DFT results

* tetragonal LuCuThS4 (P4_122, #91): r2SCAN bulk modulus 64 GPa
* silicon-I: r2SCAN bulk modulus 97 GPa; vs measured: bulk modulus = 98 GPa (cubic diamond, 298 K)
* orthorhombic TaW3Ir4Pt4 (Amm2, #38): r2SCAN bulk modulus 326 GPa
* gamma′-trinickel aluminide: r2SCAN bulk modulus 203 GPa; vs measured: bulk modulus = 174 GPa
* trigonal NaPt8 (P-3m1, #164): r2SCAN bulk modulus 229 GPa
* Li2BeMo2Si3N8 (P63/mmc): r²SCAN+rVV10 bulk modulus 201 GPa
* monoclinic TiTaN (P2_1/m, #11): r2SCAN bulk modulus 247 GPa
* monoclinic PbGa3Te4 (C2/m, #12): r²SCAN+rVV10 bulk modulus 24 GPa
* triclinic GaAl3Te6 (P1, #1): r2SCAN bulk modulus 26 GPa
* tetragonal tungstic oxide (P-42_1m, #113): r2SCAN bulk modulus 138 GPa; vs measured: WO3 (P21/c): bulk modulus = 27 GPa
* Ni8CuZn2Si12P (F-43m): PBEsol bulk modulus 161 GPa
* tetragonal calcium silicon nitride (I-42d, #122): r2SCAN bulk modulus 150 GPa
* monoclinic ZnTcO3F3 (P2_1, #4): r²SCAN+rVV10 bulk modulus 38 GPa
* Rh2Ir2Cu (P-3m1): r2SCAN bulk modulus 288 GPa
* rhombohedral ScSbO2 (R-3m, #166): r2SCAN bulk modulus 134 GPa
* tetragonal B14As3P11 (P-4m2, #115): r²SCAN+rVV10 bulk modulus 165 GPa
* orthorhombic Ge11Si5O32 (Cmmm, #65): r2SCAN bulk modulus 264 GPa
* rhombohedral Zn11Fe6Ti6O32 (R32, #155): r²SCAN+U bulk modulus 171 GPa
* Al31VTe18S30 (P1): r2SCAN bulk modulus 30 GPa
* monoclinic TaNbO5 (C2, #5): r2SCAN bulk modulus 131 GPa
* rhombohedral AgMoO3 (R-3c, #167): r2SCAN bulk modulus 191 GPa
* cubic bismuth titanate (I-43d, #220): r2SCAN bulk modulus 43 GPa
* Ac2GaN3 (Pnma): r²SCAN+rVV10 bulk modulus 120 GPa
* orthorhombic EuSc22HfTe12S24 (Pmm2, #25): r²SCAN+rVV10 bulk modulus 55 GPa